Simulation summary

- Mg₃RhPt₂In₃(101̄0) slab (P6̄2m), 13.3 Å thin film: HSE12 theoretical band gap 0.00 eV
- MoIr5Al4 (P4/mmm), (101) surface, 8.6 Å film: HSE06 theoretical band gap 0.00 eV
- WPd₅Cu₄(110) slab (P4/mmm), 3.9 Å thin film: SG4 theoretical band gap 0.00 eV
- Ga₃PAs₂ (Pm): HSE06 theoretical band gap 1.83 eV
- Zn₂VO₄(100) slab (C2/m), 5.1 Å thin film: HSE06 theoretical band gap 3.10 eV
- triiron aluminide(100) slab (I4/mmm), 10.0 Å thin film: r2SCAN theoretical band gap 0.00 eV; vs lab value: bulk Fe3Al (Fm-3m): band gap 0 eV (metallic, no gap)
- Zr₃Ag₅(110) slab (P4/mmm), 7.1 Å thin film: HISS theoretical band gap 0.00 eV
- SrSn₂Se₃(101̄0) slab (P3̄m1), 3.7 Å thin film: HSE06 theoretical band gap 1.08 eV
- Ir₂Ni₅Ga(110) slab (Fmmm), 4.2 Å thin film: PBEsol theoretical band gap 0.00 eV
- BiSbS₂I₂ (Pmn2₁): HSE06@PBE theoretical band gap 2.27 eV
- K₂PdNiH₆ (P3̄m1): HSE06 (remark: doubtful) theoretical band gap 0.27 eV
- TaPd₂(001) slab (I4/mmm), 12.5 Å thin film: optB88-vdW theoretical band gap 0.00 eV